Simulation summary

* Mn2Fe4MgZnN2 in I4/mmm: OFR2 (remark: doubtful: it includes the strain energy of another functional's geometry) energy of formation -0.16 eV/atom
* LiAg3Cd2Ge2Se6Te2 in P1: WC (remark: doubtful: it includes the strain energy of another functional's geometry) energy of formation -0.26 eV/atom
* Zr3Pt2PdAlIn2 in Amm2: MS-B86bl energy of formation -0.92 eV/atom
* PbTe2 in Pnnm: r2SCAN meta-GGA energy of formation -0.26 eV/atom
* ordered Cs0.5Rb0.5BrF6 in R-3m: DFT (PBEsol) energy of formation -1.58 eV/atom
* NbMoS2Se2 in Cm: DFT-LDA (remark: doubtful: it includes the strain energy of another functional's geometry) energy of formation -0.98 eV/atom
* TiSnSSe3 in Pm, freestanding sheet, 1L nanosheet: r2SCAN+D3(BJ) energy of formation -0.78 eV/atom
* Sc3Ru2IrAl3 in P-62m: N12 (remark: doubtful: it includes the strain energy of another functional's geometry) energy of formation -0.68 eV/atom
* Zr2TiS6 in C2/m: rVV10 energy of formation -1.60 eV/atom
* La6InPb2 in P-62m: r2SCAN meta-GGA energy of formation -0.57 eV/atom
* Co4Pd3 in P3m1: DFT (PBEsol) energy of formation 0.10 eV/atom
* double half-Heusler Ti2Ni2InSb: DFT (PBEsol) energy of formation -0.52 eV/atom